Calculated properties

In the lab, unstrained TiO2 (anatase, I41/amd) shows a hole mass of 0.8 m_e.
Q: What does GFN1-xTB (tight binding) give for rutile TiO2 (P42/mnm) (+0.75% shear strain between [100] and [001])?
A: The harmonic average of the effective mass of holes over crystal directions is 0.854 m_e, the strain energy per atom is 0.170 meV/atom and the shearing stress (τ) is 0.767 GPa.